DFT results

## delta-SrSiO$_3$
HSE results
calculated E$_g$ (direct): 6.19 eV
calculated SOC-corrected band gap: 6.19 eV

## Sc5Ga2O2 (Imma)
r²SCAN results
net magnetization: 0.00 μ_B/atom

## In$_2$NiCa (Cmcm, orthorhombic)
r²SCAN results
volume: 21.0 Å³ per atom

## ZrY$_4$N$_5$ (I4/mmm, tetragonal)
r²SCAN results
G-modulus: 137 GPa
Young's modulus: 329 GPa

## Na$_3$SbO$_4$ (P2/c, monoclinic)
r²SCAN+rVV10 results
ΔH$_f$: -1.88 eV/atom
experiment: Na3SbO4 (phase not stated): formation enthalpy = -346.4 kcal/mol, or -1.878 eV/atom

## InSc$_2$S (R$\bar{3}$m, rhombohedral)
linear response in r²SCAN results
electron-phonon coupling constant: 0.32

## α-CoI2 (P-3m1), (20-21) surface
r²SCAN+rVV10 results
γ$_{surf}$: 0.50 J m⁻²

## Sn$_9$TiO$_{20}$ (C2/m, monoclinic)
r²SCAN+rVV10 results
density: 6.72 g/cm3
E$_{hull}$ (compound itself excluded from the hull): 10 meV atom⁻¹
cohesive energy: 5.19 eV/atom